First-principles data

* the gas-phase dissociative electron attachment e⁻ + ZrCl4(CO) → ZrCl4⁻ + CO: CCSD(T)//ωB97X-D3(BJ) (remark: not checked against measurements) thermochemical threshold E_th(0 K) -1.35 eV
* the gas-phase ion-pair formation e⁻ + BCl2(hmds) → BCl2⁻ + hmds⁺ (rearranged) + e⁻, hmds: bis(trimethylsilyl)amido: PBE0-D3(BJ)//ωB97X-D3(BJ) (remark: not checked against measurements) thermochemical threshold E_th(0 K) 9.92 eV
* gas-phase dissociative ionization e⁻ + BCpMe2 → BMe2⁺ + Cp + 2 e⁻: PBE0-D3(BJ)//ωB97X-D3(BJ) (remark: not checked against measurements) thermochemical threshold E_th(0 K) 9.61 eV
* gas-phase dissociative ionization e⁻ + S(NMe2)2 → S(NMe2)⁺ + NMe2 + 2 e⁻: PBE0-D3(BJ)//ωB97X-D3(BJ) (remark: not checked against measurements) thermochemical threshold E_th(0 K) 9.80 eV
* gas-phase dissociative ionization e⁻ + CrO2(NMe2)2 → CrO(NMe2)2⁺ + O + 2 e⁻: ωB97M-V//ωB97X-D3(BJ) (remark: not checked against measurements; the double hybrid and the other functionals disagree; spin-contaminated) thermochemical threshold E_th(0 K) 11.63 eV
* gas-phase ion-pair formation e⁻ + Sb(NMe2)3 → Sb(NMe2)2⁻ + NMe2⁺ (rearranged) + e⁻: PBE0-D3(BJ)//ωB97X-D3(BJ) (remark: not checked against measurements) thermochemical threshold E_th(0 K) 7.06 eV
* gas-phase dissociative ionization e⁻ + Ta(CH2SiMe3)Cl4 → TaCl4⁺ + CH2SiMe3 + 2 e⁻: PBE0-D3(BJ)//ωB97X-D3(BJ) (remark: not checked against measurements) thermochemical threshold E_th(0 K) 9.72 eV
* gas-phase dissociative ionization e⁻ + GaMe3(thf) → GaMe2(thf)⁺ + CH3 + 2 e⁻, thf: tetrahydrofuran: ωB97M-V//ωB97X-D3(BJ) (remark: not checked against measurements) thermochemical threshold E_th(0 K) 7.99 eV
* gas-phase dissociative ionization e⁻ + SeCl(NHtBu) → SeCl⁺ + NHtBu + 2 e⁻: PBE0-D3(BJ)//ωB97X-D3(BJ) (remark: not checked against measurements) thermochemical threshold E_th(0 K) 11.80 eV
* gas-phase dissociative electron attachment e⁻ + W(CO)4(PMe3) → W(CO)4⁻ + PMe3: r2SCAN-D4//ωB97X-D3(BJ) (remark: not checked against measurements) thermochemical threshold E_th(0 K) 0.08 eV
* the gas-phase ion-pair formation e⁻ + CoCl2(thf) → CoCl(thf)⁺ + Cl⁻ + e⁻, thf: tetrahydrofuran: ωB97M-V//ωB97X-D3(BJ) (remark: not checked against measurements) thermochemical threshold E_th(0 K) 7.19 eV
* gas-phase dissociative ionization e⁻ + La(OH)(OEt)2 → La(OH)(OEt) + OEt⁺ (rearranged) + 2 e⁻: PBE0-D3(BJ)//ωB97X-D3(BJ) (remark: not checked against measurements) thermochemical threshold E_th(0 K) 10.78 eV
* gas-phase dissociative ionization e⁻ + SnH3(NEt2) → SnH3 + NEt2⁺ (rearranged) + 2 e⁻: CCSD(T)//ωB97X-D3(BJ) (remark: not checked against measurements) thermochemical threshold E_th(0 K) 7.74 eV
* electron-induced ion-pair dissociation of gaseous Cr(CO)5(N2) into CO⁺ and Cr(CO)4(N2)⁻: B2GP-PLYP-D3(BJ)//ωB97X-D3(BJ) (remark: not checked against measurements; spin-contaminated) thermochemical threshold E_th(0 K) 14.54 eV
* dissociative ionization of gaseous Mn(OH)(CO)3 by electron impact to give Mn(OH)(CO)2 + CO⁺ + 2 e⁻: CCSD(T)//ωB97X-D3(BJ) (remark: not checked against measurements; some of this molecule's thresholds have a large triples correction; a ground state's spin is unsure; spin-contaminated) thermochemical threshold E_th(0 K) 15.70 eV
* the gas-phase dissociative electron attachment e⁻ + MnMe(CO)3 → Mn(CO)3⁻ + CH3: CCSD(T)//ωB97X-D3(BJ) (remark: not checked against measurements; some of this molecule's thresholds have a large triples correction; a ground state's spin is unsure) thermochemical threshold E_th(0 K) 1.21 eV
* gas-phase dissociative ionization e⁻ + InH(NMe2)2 → InH(NMe2) + NMe2⁺ (rearranged) + 2 e⁻: B2GP-PLYP-D3(BJ)//ωB97X-D3(BJ) (remark: not checked against measurements) thermochemical threshold E_th(0 K) 8.24 eV
* gas-phase ion-pair formation e⁻ + Se(OiPr)2 → Se(OiPr)⁻ + OiPr⁺ (rearranged) + e⁻: r2SCAN-D4//ωB97X-D3(BJ) (remark: not checked against measurements) thermochemical threshold E_th(0 K) 6.26 eV
* the gas-phase dissociative ionization e⁻ + Pt(OH)(dmap) → Pt(OH) + dmap⁺ (rearranged) + 2 e⁻, dmap: 1-dimethylamino-2-propoxo: B2GP-PLYP-D3(BJ)//ωB97X-D3(BJ) (remark: not checked against measurements) thermochemical threshold E_th(0 K) 8.56 eV
* gas-phase DEA reaction Ta(SiH3)F4 + e⁻ → Ta(SiH3)F3 + F⁻: CCSD(T)//ωB97X-D3(BJ) (remark: not checked against measurements) thermochemical threshold E_th(0 K) 2.67 eV
* gas-phase ion-pair formation e⁻ + Co(EtCp)(OH) → Co(OH)⁺ + EtCp⁻ + e⁻: PBE0-D3(BJ)//ωB97X-D3(BJ) (remark: not checked against measurements) thermochemical threshold E_th(0 K) 9.77 eV
* gas-phase dissociative electron attachment e⁻ + TiCl3(OEt) → TiCl3⁻ + OEt: CCSD(T)//ωB97X-D3(BJ) (remark: not checked against measurements; a large triples correction; a structure keeps a stray imaginary mode) thermochemical threshold E_th(0 K) 2.40 eV
* gas-phase dissociative ionization e⁻ + Sn(NMe2)2 → Sn(NMe2) + NMe2⁺ (rearranged) + 2 e⁻: ωB97M-V//ωB97X-D3(BJ) (remark: not checked against measurements) thermochemical threshold E_th(0 K) 8.27 eV
* electron-impact dissociative ionization of gaseous Mg(OH)(acac) to Mg(OH)⁺ and neutral acac, with 2 electrons leaving, acac: acetylacetonato: PBE0-D3(BJ)//ωB97X-D3(BJ) (remark: not checked against measurements) thermochemical threshold E_th(0 K) 12.55 eV